Simulation summary

Compound & Symmetry & Functional & Result \\
\hline
C11H18N8O3 & Pmn21 & DFT-HSE06 & computed minimum vertical gap between the valence and conduction bands 4.85 eV; computed fundamental gap including spin–orbit effects 4.85 eV \\
ScZr2TaC4 & P2/m & DFT-HSE06 & computed band gap 0.00 eV \\
La4IrAsSe2 & P2/m & r2SCAN+rVV10 & CIELAB lightness L* 65; CIELAB a* (+ red, − green) -2; CIE b* -4; chroma (C*ab) 5 \\
MgFeRhPt & F-43m & DFT-r2SCAN & saturation magnetic polarisation Js 0.90 T; electron spin polarisation at εF -69 % \\
Au1 Li10 N3 & P-6m2 & DFT-r2SCAN & in-plane (ab) electron effective mass 0.64 m₀; electron effective mass along c 0.089 m₀ \\
S3 Sc2 Y1 & P-3m1 & DFT-r2SCAN & ΔEf -2.15 eV per atom \\
Cr1 Mg14 O16 Zn1 & Pmmm & r2SCAN + spin-orbit coupling & magnetic anisotropy constant K 0.15 MJ/m³; anisotropy energy E_ani 0.27 meV per magnetic atom; spin magnetization 0.15 T \\
Ag5 Ba2 S6 Y1 & C2/m & DFT-r2SCAN & shear modulus of elasticity 23.4 GPa; Young modulus 61.9 GPa; Poisson's ratio 0.32; crystal density 5.58 g/cm^3; bulk modulus under hydrostatic loading 56.8 GPa; Ranganathan–Ostoja-Starzewski anisotropy index 0.55 \\
Pd1 Rh1 Ti2 & P4/mmm & DFT-r2SCAN & ΔEf -0.65 eV per atom \\
Gd2AlGe2 & C2/c & DFT-r2SCAN & saturation magnetic polarisation Js 1.60 T; electron spin polarisation at εF -15 % \\
As1 C2 Sb1 Ta4 & P-6m2 & DFT-r2SCAN & ε2^inter(0.5 eV) 57; ε2^inter(0.75 eV) 34; ε2^inter(1 eV) 27; ε2^inter(1.25 eV) 28; ε2^inter(1.5 eV) 34; ε2^inter(2 eV) 26 \\
As2 Cs2 O6 Sr1 & R-3m & DFT-HSE06 & computed minimum vertical gap between the valence and conduction bands 5.06 eV; computed fundamental gap including spin–orbit effects 5.06 eV \\
Ge1 Nb2 V3 & P63/mmc & DFT-r2SCAN & computed band gap 0.00 eV \\
O4 Ru1 Sb1 & P21/c & DFT-r2SCAN & effective electron mass in the b direction 2.0 m₀; electron effective mass along c 2.4 m₀ \\
In1 Se2 Ti1 & R-3m & DFT-r2SCAN & cell volume per atom 24.5 Å3/atom \\
Ca1 La2 O6 Zr1 & R-3 & DFT-r2SCAN & cell volume per atom 14.9 Å3/atom \\